Computed values

trigonal TiPt2S3Se3 (P3m1, No. 156); rev-vdW-DF2; mean atomic volume: 20.3 Å3/atom
orthorhombic ordered MnSe0.5Te0.5 (Pmmn, No. 59); r2SCAN (remark: not the ground state); near-Fermi-level density of states (DOS, window half-width ≈ 0.2 eV): 0.142 states/eV per atom; spin polarisation of the electronic states near the Fermi level: 37.93 %; largest on-site spin moment: 4.508 μB
rhombohedral caesium hexafluoroosmate(V) (CsOsF6) (R-3m, No. 166); PBEsol; total magnetic moment per atom: 0.38 μB per atom
rhombohedral K3TeO3F3 (R3, No. 146); HSE06; calculated lowest direct band-gap energy E_dir: 4.748 eV
double perovskite strontium aluminum niobate, +1.5% biaxial strain parallel to (111); r²SCAN+rVV10; calculated E_gap: 3.36 eV
hexagonal Cu10AlSn (P-62m, No. 189); MACE-MPA-0 (machine-learned potential); elastic stiffness c44: 40.03 GPa; Hill-averaged Poisson ratio: 0.349; longitudinal sound velocity vl (polycrystalline): 4.662 km s⁻¹; transverse sound velocity vt of the polycrystalline aggregate: 2.246 km s⁻¹; Debye temperature derived from elastic moduli: 320.2 K
tetragonal ordered ZrNbTa2Si0.5Ge1.5 (I4mm, No. 107); PBEsol; near-Fermi-level density of states (DOS, window half-width ≈ 0.4 eV): 0.462 states/eV per atom
trigonal Ge2Ga2Se5 (P-3m1, No. 164); vdW-DF-C09; near-Fermi-level density of states (DOS, window half-width ≈ 0.2 eV): 0.149 states/eV per atom
monoclinic Sr2LuInTe4 (P2/m, No. 10), under 2 GPa; HSE12s (remark: doubtful: so small a gap may close between the k-points); calculated E_gap: 0.02 eV
hexagonal LaNi2Ga (P6_3/mmc, No. 194); HISS; lowest zone-center optical phonon frequency (negative if imaginary): 48.28 cm-1
Xe (Fm-3m); HSE06+D3; mass per unit volume: 3.043 g/cm³; average nearest-neighbor distance ⟨dNN⟩: 4.662 angstrom; unit-cell parameter a: 6.593 angstrom; average distance from the Xe site to its 12 nearest neighbors: 4.662 angstrom; vs measured: a = 6.21 Å (fcc, 88 K); Xe (fcc, Fm-3m): density = 3.78 g/cm³
monoclinic La2C2As4ClF (Pm, No. 6); PBEsol; E_form: -0.56 eV atom⁻¹
tetragonal ScPb2TaO6 (P4/mmm, No. 123), under 4 GPa; r2SCAN (remark: doubtful); electron effective mass m*: 0.47 m_0
trigonal LaScGeN2O2 (P3m1, No. 156); MACE-MPA-0 (machine-learned potential); mean atomic volume: 16.0 Å3/atom
cubic YAgCuIn (F-43m, No. 216); r2SCAN; calculated E_gap: 0.00 eV
O1-NiO2 (P-3m1), -1.6% uniaxial strain along [1-100]; rVV10 (remark: doubtful: it relaxed to a cell whose proportions differ from the given one's by over 8%); electron effective mass m*: 0.75 m_0
rhombohedral ordered Mg0.5Zn0.5S0.75Te0.25 (R3m, No. 160), in the unit cell of Mg2Cd2S3Te; PBEsol; K0: 32 GPa
tetragonal NbCo3Ge2 (P4/mmm, No. 123); PBEsol; near-Fermi-level density of states (DOS, window half-width ≈ 0.2 eV): 0.741 states/eV per atom; spin polarisation of the electronic states near the Fermi level: 4.29 %; largest on-site spin moment: 0.434 μB
monoclinic ordered PbMg0.5Cd0.5SnSe3 (C2, No. 5), -0.5% biaxial strain parallel to (010); HSE06; maximum distance from Se to its first-shell neighbors: 3.193 angstrom; relative change in the (010) interplanar spacing: 0.397 %
tetragonal carbon dioxide (CO2) (P4_2/mnm, No. 136); HSE06+D3; mass per unit volume: 1.608 g/cm³; average nearest-neighbor distance ⟨dNN⟩: 1.162 angstrom; lattice parameter c: 4.817 angstrom; closest interatomic contact involving carbon: 1.162 angstrom; vs measured: CO2 (cubic, Pa-3): density = 1.56 g/cm³ (194 K)
MgNiGa (I4mm); r2SCAN; E_form: -0.27 eV atom⁻¹
monoclinic auric chloride (AuCl3) (P2_1/c, No. 14); LDA; electron effective mass m*: 1.75 m_0
orthorhombic Pt3Cu3Al2 (Pmmm, No. 47); r2SCAN; near-Fermi-level density of states (DOS, window half-width ≈ 0.2 eV): 0.228 states/eV per atom
tetragonal FeAlSn (I4mm, No. 107); LDA; total magnetic moment per atom: 0.30 μB per atom